Simulation summary

rev-vdW-DF2//r2SCAN+rVV10 predicts that the reaction O-H* + MoOCl4 → O-MoOCl3* + HCl on α-cristobalite SiO2(101) with 4.9 single silanols per nm² (1.63 nm² cell) (remark: not checked against measurements) has a reaction energy (from the separated reactants to the adsorbed products) of -0.56 eV, a reaction energy (from the separated reactants to the separated products) of -0.14 eV and a desorption energy of the gaseous product of 0.42 eV. harmonic transition-state theory on optB88-vdW//rev-vdW-DF2 gives *CHNC(CH3)NC + *O → *CNC(CH3)NC + *OH on Ru(0001) (remark: the same calculation in rev-vdW-DF2 missed its lab check on barriers) a log10 of the forward rate constant in s⁻¹ (200 °C, per site at unit coverages) of -4.0, a log10 of the forward rate constant in s⁻¹ (300 °C, per site at unit coverages) of -1.0, a log10 of the forward rate constant in s⁻¹ (400 °C, per site at unit coverages) of 1.1 and a log10 of the backward rate constant in s⁻¹ (300 °C, per site at unit coverages) of 1.7. r²SCAN predicts that polar orthorhombic (Pca21) ZrO2 with Lu on 12.5% of the cation sites and Nb on 12.5% of the cation sites (stress-free, one quasi-random Zr24Lu4Nb4O64 cell, uniform polarization reversal with oxygen crossing the cation planes, through Pbcm) (remark: not checked against measurements) has a switching barrier of 133.9 meV per formula unit, an energy of the reversed state relative to the start, with the dopants left in place of 0.1 meV per formula unit and a spontaneous polarization (half the charge switched along c) of 68.2 μC/cm². r²SCAN predicts that a Ga atom (bonded to 5 O; 2.45 Å from the defect) at interstitial H (charge -1; as a hydroxyl; nearest metals Zn at 2.3 Å, Ga at 2.4 Å, Zn at 2.9 Å, In at 2.9 Å and Ga at 3.0 Å) in a-In–Ga–Zn–O with cation ratio In:Ga:Zn = 1:2:1 (remark: not checked against measurements; a learned potential made the glass; metals trap two of the electrons, and in HSE06 such forms are almost never as stable as charge +1; includes a lasting rearrangement of the glass; without the cell's charged background, about 0.2 eV higher per unit of positive charge; with the core hole its sign may differ) has an initial-state Ga 1s binding-energy shift (relative to its element's mean in the defect-free film) of -0.28 eV and an initial-state Ga 1s binding-energy shift (relative to the same atom without the defect) of 0.02 eV. r2SCAN+rVV10 in VASP gives OH adsorbed on the clean m-HfO2(-111) surface (coverage 0.76 per nm², intact) (remark: not checked against measurements) an adsorption energy (negative if bound) of -2.06 eV. optB88-vdW//rev-vdW-DF2 gives *Mo(NH2)I2 → *Mo(HI)(NH)I on β-Mo2N(001) (Mo/N termination) (remark: this method puts whole depositions too far uphill; the program warned about an electronic state) a reaction energy (each species adsorbed separately) of 2.20 eV. r2SCAN+rVV10 gives a shorted capacitor of polar (Pca21) HfO2 (001) between Ti-ended TiN(111) electrodes (8 cation planes thick, rock-salt TiN strained to fit the film, abrupt single-domain model, polarization counted from cubic fluorite, at the interface that the polarization points away from) (remark: not checked against measurements) an areal density of contacts from the film's O to the electrode's Ti of 22.9 per nm², a shortest length of contacts from the film's O to the electrode's Ti of 2.07 Å, a mean length of contacts from the film's O to the electrode's Ti of 2.16 Å, an areal density of contacts from the film's Hf to the electrode's Ti of 28.0 per nm², a shortest length of contacts from the film's Hf to the electrode's Ti of 2.92 Å and a mean length of contacts from the film's Hf to the electrode's Ti of 3.45 Å. RPBE gives a 4-atom W cluster on W(110) (unreacted with the surface) (remark: the same calculation in r2SCAN+rVV10 missed its lab check) an energy of the heaped or upright form less the flat-lying form of 2.25 eV. r2SCAN ΔSCF on HSE06 geometries predicts that an O atom (bonded to 1 Si at 1.67 Å and 2 Hf at 2.12 to 2.32 Å; 3.0 Å from the defect's centre; 0.5 Å into the monoclinic HfO2 from the interface) at an O vacancy (charge 0; 1.8 Å into the monoclinic HfO2 from the interface) in a stack of monoclinic HfO2(001) on amorphous SiO2 (remark: atoms' shifts narrowly missed their lab check; one small model of the interface) has a core-level O 1s binding-energy shift (relative to the same atom without the defect) of -0.05 eV. r2SCAN+rVV10//rev-vdW-DF2 gives I adatom overlayer on Al/Rh-terminated RhAl(110) (1.01 nm² cell) (remark: not checked against measurements) a mean formation energy per adsorbate (6.9 per nm², against I2(g)) of -1.65 eV and a mean formation energy per adsorbate (7.9 per nm², against I2(g)) of -1.46 eV. TASK on r2SCAN geometries predicts that the APB on (110) in GaP (gallium phosphide) (F-43m, No. 216) (after sliding sideways from the ideal structure, under 2% tensile biaxial strain in the plane, repeated every 28 Å) (remark: not checked against measurements) has a calculated band gap without the fault of 2.242 eV. harmonic transition-state theory on rev-vdW-DF2 predicts that BH3* → BH2* + H* on Rh(111) already carrying 4.0 × 10¹⁴ Cl adatoms/cm² (1.01 nm² cell) (remark: this method missed its lab check on clean surfaces' barriers) has a log10 of the forward rate constant in s⁻¹ (200 °C) of 12.4, a log10 of the forward rate constant in s⁻¹ (300 °C) of 12.6, a log10 of the forward rate constant in s⁻¹ (400 °C) of 12.8 and a log10 of the backward rate constant in s⁻¹ (300 °C, per site at unit coverages) of 11.9. r2SCAN+rVV10 predicts that the ligand transfer F* + HI → I* + HF, which hands I to a top Ga atom (originally bonded to 3 F and 2 O) on fluorinated β-Ga2O3(010) with 11.6 F/nm² (1.37 nm² cell) (remark: the ligand ends on another atom; the surface is metastable, as it has a lower form) has a I-Ga distance in the product between the atoms that were meant to bond of 3.59 Å. r2SCAN with spin–orbit coupling predicts that the La-Pd-Ga compound LaPd2Ga2 (P4/nmm, No. 129) (r2SCAN structure) (remark: a lower, magnetic state may exist) has a ballistic conductance per area (across the (001) plane) of 0.282 ×10¹⁵ S/m², a ballistic conductance per area (across the (100) plane) of 0.684 ×10¹⁵ S/m², a ballistic conductance per area (across the (110) plane) of 0.659 ×10¹⁵ S/m², a ballistic conductance per area (across the (101) plane) of 0.643 ×10¹⁵ S/m² and a ballistic conductance per area (across the (111) plane) of 0.636 ×10¹⁵ S/m². PBE0-D3(BJ)//ωB97X-D3(BJ) gives the gas-phase dissociative ionization e⁻ + MoCl4(OEt) → MoCl3(OEt)⁺ + Cl + 2 e⁻ (remark: not checked against measurements) a thermochemical threshold energy at 0 K of 10.32 eV. DD-r2SCAN gives a N substitutional on O (N_O) in Cu2O (copper oxide) (Pn-3m, No. 224) (in its lowest form at each charge) (remark: not checked against measurements) a relaxation volume (charge +1, Fermi level at the valence band top) of -1.4 Å³ and a relaxation volume (charge +1, Fermi level at the conduction band bottom) of 1.9 Å³. r2SCAN on r2SCAN+rVV10 geometries gives a surface O atom (bonded to H and Si, and to Mg of the adsorbate; donating an H bond to O; level with the adsorbate-free surface's top heavy atom) beside intact adsorbed MgCp2 on Si(100)-(2×1), with one OH and one H on each dimer, and every OH on the same side of the row (coverage 0.85 per nm²) a Bader charge of O (ground state) of -1.51 e and a Bader charge of O (with the core hole, counting its charge) of -0.97 e. r²SCAN gives the recoil ejection of Cl from the surface of (100)-oriented Si0.5Ge0.5 (2×1 surface reconstruction, termination of 1 Cl/dimer atom) (kick along the outward normal to the Cl atom, which has 1 Cl-Ge bond to the surface and is outermost, 1.22 nm² cell at 0 K) (remark: not checked against measurements) a frozen-atom removal energy (to take neutral Cl far away with every atom frozen) of 3.55 eV. RPBE//rev-vdW-DF2 predicts that the conversion of adsorbed Ti(NH2)I to adsorbed Ti(HI)(NH) on the N/Ti-terminated TiN(100) surface (remark: this method puts whole depositions too far uphill) has a reaction energy (each species adsorbed separately) of 2.53 eV. ωB97M-V/SMD//B3LYP-D4 predicts that aqueous HO2⁻ oxidation of the Si–Ge bond in SiGe below its native oxide (modeled by the cluster Si(OSiH3)(GeH3)2-GeH3) (3 further explicit waters, etchant at 1 mol/L, multistep oxidation) (remark: this method missed its lab check; the change with temperature is unreliable; rough, as its top isn't a saddle; ωB97M-V's barriers for Ge and SiGe are far above those from measured etch rates) has a Gibbs energy barrier at 80 °C (largest rise from the reactants or any minimum reached first) of 33.7 kJ/mol and a log10 of the Eyring rate per bond in s⁻¹ (80 °C, 1 mol/L of etchant) of 7.9. PBEsol gives rutile-phase TiO2 containing 1 Al and 1 Ta in place of Ti atoms per 8 formula units (lowest arrangement found, (110) film clamped to the lattice of SnO2, space group P1, the ideal rutile cell's axes a ≤ b) (remark: not checked against measurements; functionals give different space groups; for one orientation of the dopants; the cell is polar, so this may be a frozen ferroelectric's response; undoped rutile TiO2 comes out much too soft; includes local shifts around the defects) an ionic polarization from formal charges of 50.8 μC/cm². detailed balance with unit sticking on optB88-vdW//rev-vdW-DF2 predicts that NO adsorbed on Al-terminated γ-TiAl(110) (remark: the same calculation in rev-vdW-DF2 missed its lab check on binding energies) has a log10 of the desorption rate constant in s⁻¹ (200 °C) of -24.3, a log10 of the desorption rate constant in s⁻¹ (300 °C) of -17.1 and a log10 of the desorption rate constant in s⁻¹ (400 °C) of -12.0. optB88-vdW//rev-vdW-DF2 gives Ti(CH3CH(CH3)O)3(CH3C(CH3)O) adsorbed on Al-terminated Al3Ti(110) (remark: the same calculation in rev-vdW-DF2 missed its lab check) a formation energy (against Ti(s), CH4(g), H2O(g) and H2(g)) of 1.00 eV. r2SCAN with a full core hole gives an O atom (neighbours Zn at 1.90 Å (which has 5 O), In at 2.04 Å (5 O), In at 2.19 Å (6 O)) in amorphous InGaZnO4 (defect-free, quenched sample 2, 1 eV broadening, energy scale calibrated to ZnO's measured peak) (remark: such values missed their lab check; a learned potential made the glass) an onset of the O K-edge absorption (where the cross-section reaches 0.25 Mb) of 531.04 eV, a centroid of the O K-edge absorption (over 528 to 548 eV) of 538.39 eV, a peak energy of the O K-edge absorption (1st of 3 peaks) of 533.2 eV, a peak energy of the O K-edge absorption (2nd of 3 peaks) of 537.4 eV and a peak energy of the O K-edge absorption (3rd of 3 peaks) of 539.6 eV.